Computed values

Ta5NbMo6 [Immm]
functional: PET-OMat-S (machine-learned potential)
Voigt–Reuss–Hill shear modulus: 58.65 GPa
VRH Young's modulus: 161.6 GPa
Poisson's ratio ν$_H$ in the Hill approximation: 0.378
polycrystalline longitudinal sound velocity: 4.807 km s⁻¹
polycrystalline transverse sound velocity: 2.131 km s⁻¹
Θ$_D$ (elastic): 279.3 K